When the etch step (*O)SiF3 + F(g) → *O• + SiF4(g) (F• breaking the last Si-O back bond, from the Si side; once the site has reacted with 2 HF) on amorphous SiO2 with 4.1 F per nm² (at a site where one Si atom starts bonded to F at 1.56, F at 1.57, F at 1.57, O at 1.60 Å, 1.45 nm² cell) is calculated with rev-vdW-DF2//r2SCAN+rVV10 (remark: not checked against measurements; one patch of a glass that a learned potential made; one site of one small amorphous model; the surface is metastable, as it has a lower form), the adsorption energy before reaction (negative if bound) is -0.16 eV, the reaction energy (from the separated reactants to the separated products) is -0.76 eV, the reaction energy (from the separated reactants to the adsorbed products, before desorption) is -1.13 eV and the desorption energy of the gaseous product is 0.37 eV.